Within HISS, F_S in 2H-MoS2 (overall spin moment 0 μB when the defect charge is +1, 1 μB when it is 0) (remark: such values missed their lab check) is found to have a vertical emission energy if radiative (electron capture at charge +1) of 0.57 eV, a vertical photoionization energy (electron release from charge 0) of 1.31 eV and a vertical photoionization energy (hole release from charge +1) of 0.75 eV. An In atom (neighbours O at 2.04, 2.08, 2.15, 2.32 and 2.37 Å; nearest metal Zn at 3.09 Å; 2.16 Å from the defect) at an O vacancy (charge +2; the missing O was bonded to 4 In; nearest metals In at 2.2 Å, In at 2.4 Å, In at 2.5 Å, In at 2.8 Å and Zn at 3.3 Å) in amorphous phase of In-Ga-Zn-O with 3:1:1 cation stoichiometry was studied in HSE06 on r²SCAN geometries (remark: such values missed their lab check, which had only other elements; a learned potential made the glass; includes a lasting rearrangement of the glass), where its quadrupole coupling C_Q of ¹¹⁵In equals -329 MHz and its field-gradient asymmetry η equals 0.63.